According to LDA, the (11-20) face of hexagonal molybdenum monoarsenide (MoAs) in P-6m2, hexagonal (slab thickness = 10.0 Å) has a work function of 4.85 eV.
According to r2SCAN, a rhombohedral Sc4PdCu2Ga(10-10) slab in R-3m, rhombohedral (slab thickness = 5.3 Å) has a work function of 3.44 eV.